Simulation summary

(10-14) YNaO$_2$ surface (space group R-3m, #166) by r²SCAN -> surface energy 0.8 J/m2
SnGa$_3$CdP$_5$ (space group P1, #1) by r2SCAN+rVV10 -> bulk modulus 80 GPa